DD-r²SCANH with spin-orbit coupling predicts that Sr<sub>3</sub>GeO<sub>5</sub> [I4/mcm] has an E<sub>g</sub>^dir − E<sub>g</sub> (DD-r2SCANH) of 0.00 eV. DD-r²SCANH with spin-orbit coupling predicts that YAg<sub>3</sub>P<sub>2</sub>S<sub>8</sub> [C2/c] has an E<sub>g</sub>^dir − E<sub>g</sub> (DD-r2SCANH) of 0.06 eV.